Simulation summary

crystal & system & functional & remark & core-level Zn 2p binding-energy shift (relative to its element's mean in the defect-free film) [eV] \\
\hline
amorphous InGaZnO4 (cooled at 270 K/ps) & Zn atom (neighbours O at 1.88, 1.95 and 2.05 Å; H at 1.75 Å; nearest metal Zn at 2.62 Å; 1.75 Å from the defect) at an O vacancy holding two H (charge 0; as two H on metals; the missing O was bonded to 1 In, 1 Ga and 2 Zn; nearest metals Ga at 1.8 Å, Zn at 2.0 Å, In at 2.2 Å, Zn at 2.3 Å and In at 3.6 Å) & LAK ΔSCF on r²SCAN geometries & not checked against measurements; a learned potential made the glass & 0.17 \\